Computed values

Compound & System & Functional & Remark & ⁶⁷Zn quadrupole coupling C_Q (eQV_zz/h) [MHz] & Asymmetry η$_{Q}$ of the quadrupole coupling tensor \\
\hline
amorphous InGaZnO4 of low density (5.24 g/cm³) & Zn atom (bonded to 4 O; 3.29 Å from the defect) at interstitial H (charge -1; as H on metal; nearest metals Ga at 1.6 Å, Zn at 3.1 Å, Zn at 3.2 Å, Ga at 3.2 Å and Zn at 3.3 Å) & r²SCAN & such values missed their lab check; a learned potential made the glass; usually not the lowest form at this charge & -19.2 & 0.58 \\